Computed values

dielectric-dependent PBE0 run on a-Y0.8Si0.2O1.6/GaN (remark: a learned potential made the glass) finished: calculated insulator gap = 6.271 eV